At the PBE+D3(BJ) level, MgZnBr4 (P2/m) (on the lattice of MgZnCl4) shows a lowest q = 0 optical phonon frequency ν_opt (minus sign if imaginary) of 82.80 cm^-1, a mean clamped-ion dielectric constant of 4.502 and an isotropically averaged refractive index n(λ → ∞) of 2.122.
According to PBE, rhombohedral AgHF₂ (R3̄m) (lattice fixed to that of NaHF₂) has a lowest q = 0 optical phonon frequency ν_opt (minus sign if imaginary) of 126.5 cm^-1, a mean clamped-ion dielectric constant of 2.575 and an isotropically averaged refractive index n(λ → ∞) of 1.605.